Computed values

rev-vdW-DF2 on r2SCAN+rVV10 geometries run on a-CaMgSi2O6, one He atom, at one cell's bottleneck, in a ring of 2 Ca, 1 Mg, 1 Si and 4 O atoms, centred 1.98 Å from the nearest atom of the undisturbed glass, closest contact He to Ca 2.15 Å (remark: not checked against measurements; a learned potential made the glass) finished: permeation barrier (highest point on the lowest-barrier path through the glass, relative to the free gas) = 0.70 eV, diffusion barrier (highest point on the lowest-barrier path through the glass, relative to the lowest-energy site) = 0.63 eV